Calculated properties

| Compound | Case | Functional | Nb 5s component of the MO emptied upon vertical ionization [%] | Nb 4d component of the MO emptied upon vertical ionization [%] | Proportion of the orbital vacated on vertical ionisation lying outside the occupied shells of the free atoms [%] | √⟨r²⟩ of the orbital emptied upon vertical ionization [Å] |
|---|---|---|---|---|---|---|
| gaseous NbFCl | name: chlorofluoroniobium | ωB97M-V//ωB97X-D3(BJ) | 48 | 42 | 6 | 1.6 |